Compound, Symmetry, Theory, r2SCAN+U Reuss bulk modulus BR at room temperature [GPa]
Ni2TiO4, No. 227, "r²SCAN+U, Reuss's bound at 300 K", 188.8
CuBe3AlO5, No. 160, "r²SCAN+U, Reuss's bound at 300 K", 198.1
Zn5Be4Fe3Si6O24, No. 1, "r²SCAN+U, Reuss's bound at 300 K", 138.4
RhTiSbO6, No. 102, "r²SCAN+U, Reuss's bound at 300 K", 219.5